First-principles data

InGaZnO4 in the amorphous phase, O atom (bonded to 1 Ga and 3 Zn; 2.79 Å from the defect) at interstitial H (charge -1; as H on metal; nearest metals In at 1.8 Å, Zn at 2.0 Å, Ga at 2.9 Å, Ga at 3.0 Å and Ga at 3.2 Å) by HSE06 on r2SCAN geometries (remark: such values missed their lab check; a learned potential made the glass; usually not the lowest form at this charge; includes a lasting rearrangement of the glass) => NQCC C_Q for ¹⁷O -3.09 MHz